Computed values

8H-SiC in P63mc, +1.6% biaxial strain in the (0001) plane, other dimensions held; DFT (PBE); hole effective mass (harmonic mean over directions): 0.495 m0; mean in-plane stress σ_∥ (positive = tensile): 8.749 GPa [experiment: unstrained SiC (phase not stated): hole mass 1 m_e (mean value)]